Computed values

crystal, space group, system, theory, remark, result
"Nb-substituted 2H-MoSe2 (P63/mmc, 2% of Mo replaced, N_Nb = 3.2×10²⁰ cm⁻³)", -, "layered bulk, neutral dopants in a periodic supercell, undoped r2SCAN+rVV10 lattice parameters, without SOC", r²SCAN on r²SCAN+rVV10 geometries, not checked against measurements, "hole Fermi energy E_v − E_F of the undoped host at equal hole density in the rigid-band approximation 0.180 eV; electronic density of states at E_F from the undoped band structure, held rigid with the same number of valence band holes 2.7e+21 per eV per cm³"
"the aqueous conversion of [Ga(CH3N5)(OH)2(H2O)3]⁺ (octahedral, singlet, ligand bound by 1 ring N, protonated at ring N) to [Ga(CH2N5)(OH)(H2O)4]⁺ (octahedral, singlet, ligand bound by 1 ring N)", -, "balanced by liquid water; ligand, in any protonation state: 5-aminotetrazolate", ωB97M-V/SMD//B3LYP-D4 with no outer waters, not checked against measurements, standard Gibbs energy difference (products − reactants) at 25 °C 2.3 kJ/mol
the first intermediate in the aqueous cleavage of the Ge-O bond of GeH(GeH3)2-OH (a cluster model of germanium) by HF2⁻, -, "3 further explicit waters, etchant at 1 mol/L, associative path; at this point: adduct", ωB97M-V/SMD//B3LYP-D4, -, Ge-O Wiberg bond order (bond to the leaving group) 0.48; IAO charge on the central Ge atom 0.58 e; partial charge on the leaving oxygen from intrinsic atomic orbital analysis -0.81 e; bond order (Wiberg) of the new Ge–F linkage 0.24
surface reaction AlCl(ads) + H(ads) → Al(ads) + HCl(ads) on Mo(110), -, -, optB88-vdW//rev-vdW-DF2, "the same calculation in rev-vdW-DF2 missed its lab check; a lower path, on which other bonds change too, may exist; a much lower path may exist", energy barrier measured from the isolated adsorbed reactants 3.39 eV
the gas-phase dissociation InF2(NH2)⁺ → InF2 + NH2⁺, -, -, ωB97M-V//ωB97X-D3(BJ), not checked against measurements, ΔE of dissociation at 0 K 4.21 eV
"AlN(10-10), with one NH2 on each top Al and one H on each top N", -, "band of the free N-H stretch of hydrogen-bonded NH2 bonded to Al (one mode per cell) at the reacting site after the step N-H* + HfCl4 → N-HfCl3* + HCl, 0.9 nm² cell", DFT (PBEsol), the product may have lower forms, ω_harm 3479 cm^-1
lone palladium atom on a free-standing one-layer 1H-MoTe2 membrane with one missing Te atom in the top face, -, -, RPBE on r²SCAN+rVV10 geometries, not checked against measurements, "penetration barrier from above, relative to the landing site 3.17 eV; crossing barrier from the lower face to the upper face, with the landed adatom as initial state 1.40 eV"
SiH(a) → H(a) + Si(a) on the TaSi2(10-12) surface terminated by Si, -, -, r²SCAN+rVV10//rev-vdW-DF2, not checked against measurements, Δ_rE for separately adsorbed species 0.01 eV
gaseous GeCl3(OEt)⁺, -, "doublet, cation of: trichloro(ethoxy)germane", ωB97X-D3(BJ), the ion is at best metastable, min. Ge-Cl distance (centre to ligand) 2.073 Å; largest Ge–Cl separation between centre and ligand 2.084 Å; distance between the germanium and oxygen atoms 1.910 Å; minimum bond angle θ(Cl–Ge–Cl) 114 °; max. bond angle Cl-Ge-Cl 117 °; smallest ∠(Cl–Ge–O) 101 °
"GaN (wurtzite), Ca content 8.33% and Hf content 8.33% of cation sites", -, "zero external stress, single Ga40Ca4Hf4N48 SQS cell, lowest-lying free (unconstrained) switching path found, 48-f.u. cell", HSE06 on r²SCAN+rVV10 geometries, -, calculated band gap (at the transition state) 2.8 eV
"Cl-covered Si(100) at 6.8 Cl atoms/nm², starting from the clean p(2×2) buckled-dimer surface", -, "reaction 1/2 Cl2(g) → Cl(surface), 1.18 nm² surface cell", HSE06//r²SCAN+rVV10, r2SCAN+rVV10 missed its lab check on metals, mean reaction energy between zero coverage and this coverage -2.67 eV; ΔE_r averaged over the coverage interval starting at 5.1 nm⁻² and ending at this coverage -2.66 eV
SiMe2(NMe2)2 adsorbed on bare Cu(111), -, "coverage 1.14 per nm², intact", rev-vdW-DF2, the same calculation in r2SCAN+rVV10 missed its lab check, "electronic adsorption energy ΔE_ads, exothermic negative -0.82 eV"
Al, Fm-3m, 1/2[1-10](111) slip, LDA on r²SCAN geometries, not checked against measurements, "unstable stacking-fault energy, relaxed only along the normal 353 mJ/m²"
beta-Ga2O3, -, "As-on-O substitution (AsO), at the O site with 3 Ga neighbors (average distance 1.87 Å), spin moment 0 μB in the +1 charge state and 1 μB in the 0 charge state, with the 0 charge state in a metastable structure", DD-r²SCAN, "one charge is never the lowest (negative U); the host also self-traps holes; from an extrapolated curve; such barriers missed their lab check, and real ones can be far lower", "non-radiative hole-capture barrier by Marcus theory, starting from charge state 0 0.78 eV"
a-InGaZnO4 (cooling rate 270 K/ps), -, "O atom (bonded to 2 Ga; 3.87 Å from the defect) at an O vacancy holding one H (charge +1; as H on metal; the missing O was bonded to 1 In, 1 Ga and 1 Zn; nearest metals Ga at 2.0 Å, In at 2.1 Å, Zn at 2.7 Å, In at 3.1 Å and Ga at 3.4 Å)", r2SCAN meta-GGA, such values missed their lab check; a learned potential made the glass, oxygen-17 quadrupolar coupling C_Q -5.55 MHz; η_Q 0.84
gas-phase ion-pair formation e⁻ + SnMeI2 → SnI2⁻ + CH3⁺ + e⁻, -, -, PBE0-D3(BJ)//ωB97X-D3(BJ), not checked against measurements, "E_th (thermochemical, 0 K) 9.20 eV"
ZnO, P63mc, "slip by 1/3[-12-10] on (10-10), between atomic planes 1.87 Å apart, with 10×10²⁰ free holes per cm³", PBEsol on r²SCAN geometries, not checked against measurements, "unstable stacking-fault energy, relaxed only along the normal 1100 mJ/m²"
the sublimation 1/2 Mo2(O2CCF3)4(s) → MoC4F6O4(g), -, "molecular crystal, space group P-1, 1 formula unit per primitive cell", rev-vdW-DF2, this method missed its lab check on differences between like compounds; this functional's sublimation energies depend on the pseudopotentials, "ΔE_sub (static, no vibrations) 411.8 kJ/mol; ΔH_sub(298 K) 403.9 kJ/mol"
surface reaction TiBr4* → TiBr3* + Br* on the Al-terminated γ-TiAl(110) surface, -, -, harmonic transition-state theory on RPBE//rev-vdW-DF2, may include the slab's own magnetism, "common logarithm of the rate constant of the back reaction in s⁻¹ per site, at 300 °C and unit coverages 10.4"
alpha-quartz SiO2, P3_221, Ba-on-Si substitution (BaSi), HSE06 hybrid DFT, this charge state isn't settled, "r_min(Ba–O), charge state q = +2 2.56 Å; off-centre displacement of the Ba atom at charge +2 1.61 Å; r_min(Ba–O), charge state q = +1 2.32 Å; off-centre displacement of the Ba atom at charge +1 1.50 Å; r_min(Ba–O), charge state q = -1 2.37 Å; off-centre displacement of the Ba atom at charge -1 1.22 Å"
oxygen interstitial defect in amorphous In-Ga-Zn oxide of metal composition In:Ga:Zn = 1:3:6, -, "at a site where it rests at charge 0 as a peroxide ion, with O bonded to Ga at 1.92 Å, Zn at 2.23 Å, and O bonded to Ga at 1.92 Å, Ga at 1.94 Å, Fermi level at the conduction band minimum, against ½O2", DD-PBE0, "a learned potential made the glass; not checked against measurements, and a related check on crystals missed; one site in one model", energy of formation for charge state 0 1.12 eV; energy of formation for charge state -2 -2.28 eV
gas-phase reaction GeMe3(OEt) → GeMe2(OEt) + Me, -, -, a collision-limit estimate on PBE0-D3(BJ), not checked against measurements, "log10 k_∞ (s⁻¹), upper bound, 200 °C -17.1; log10 k_∞ (s⁻¹), upper bound, 300 °C -10.8; log10 k_∞ (s⁻¹), upper bound, 400 °C -6.4"
a-Al2O3 with OH coverage of 7.2 nm⁻², -, "Br atom (in Br3Si; bonded to Si; one of 3 alike) of reacted SiBr4 (split into Br3HOSi (with OH from the slab, with no bond to the surface) and Br (on Al)), areal coverage of 0.90 per square nanometer", PBEsol ΔSCF on r²SCAN+rVV10 geometries, "its lab check passed, but had no case like this; one small patch, and a learned potential made the glass; the surface is metastable, as it has a lower form; other products may be lower", "Br 3d5/2 BE (vs. E_vac of the adsorbate-free surface, one-point calibration to experiment) 75.18 eV"
Ir(CH2CHCH2)2* + O* → Ir(CH2CHCH2)(CH2CCH2)* + OH* on Ir(111), -, -, optB88-vdW//rev-vdW-DF2, "the same calculation in rev-vdW-DF2 missed its lab check; the barrier may be far too high, as the path may not begin at the reactant's lowest pose", energy barrier measured from the isolated adsorbed reactants 1.51 eV
β-Ga2O3 (C2/m) with H on 1.11% of the O sites (6.3×10²⁰ cm⁻³), -, "periodic array of neutral dopants, site beside 3 Ga (1 of them tetrahedral), at the undoped r2SCAN lattice, site symmetry m, no spin-orbit coupling", LAK on r²SCAN geometries, not checked against measurements, calculated band gap of the pristine host 3.245 eV
reaction TiBr* → Ti* + Br* on Si-terminated C54-TiSi2(111) precovered with 8.8 Si per nm², -, surface cell area 1.36 nm², harmonic transition-state theory on optB88-vdW//rev-vdW-DF2, the same calculation in rev-vdW-DF2 missed its lab check on clean surfaces' barriers, "decadic logarithm of the forward rate coefficient in s⁻¹ at 200 °C 1.1; decadic logarithm of the forward rate coefficient in s⁻¹ at 300 °C 3.0; decadic logarithm of the forward rate coefficient in s⁻¹ at 400 °C 4.4; common logarithm of the rate constant of the back reaction in s⁻¹ per site, at 300 °C and unit coverages 11.0"
gas-phase dissociative ionization e⁻ + BH3(PMe3) → BH2(PMe3)⁺ + H + 2 e⁻, -, -, CCSD(T)//ωB97X-D3(BJ), not checked against measurements, "E_th (thermochemical, 0 K) 9.73 eV"
gas-phase dissociation MnMe(CO)3 → Mn(CO)3 + CH3, -, -, B2GP-PLYP-D3(BJ)//ωB97X-D3(BJ), not checked against measurements; the double hybrid and the other functionals disagree; a ground state's spin is unsure; spin-contaminated, bond dissociation energy D_0 2.99 eV
solution-phase equilibrium C2O4²⁻ + [Cd(H2O)7]²⁺ ⇌ [Cd(C2O4)(H2O)4]⁰ + 3 H2O (solvent: water), -, "ligand, in any protonation state: oxalate", DLPNO-CCSD(T)/CBS//B3LYP-D4 plus ωB97M-V/SMD solvation with no outer waters, the same calculation in ωB97M-V/SMD missed its lab check; the method's mean absolute error on like measurements is 9.5 log units, log K for binding at 25 °C 14.9
amorphous InGaZnO_x (In/Ga/Zn molar ratio 10/1/1), -, "O atom (bonded to 3 In and 1 Zn; 2.84 Å from the defect) at interstitial H (charge -1; as a hydroxyl; nearest metals In at 2.6 Å, Ga at 2.7 Å, In at 2.7 Å, In at 3.1 Å and Zn at 3.2 Å)", HSE06 on r²SCAN geometries, "such values missed their lab check; a learned potential made the glass; metals trap two of the electrons, and in HSE06 such forms are almost never as stable as charge +1; includes a lasting rearrangement of the glass", oxygen-17 quadrupolar coupling C_Q -2.16 MHz
monoclinic ZrO2, P2_1/c, Er-on-Zr substitution (ErZr), DD-RSH-CAM, this charge state isn't settled, "r_min(Er–O), charge state q = -1 2.18 Å; off-centre displacement of the Er atom at charge -1 0.04 Å"
SiBr2I on tetragonal MoSi2(112) with Si termination, -, -, RPBE//rev-vdW-DF2, the same calculation in rev-vdW-DF2 missed its lab check, "ΔE_form (ref. HBr(g), SiH4(g), HI(g), H2(g)) -2.53 eV"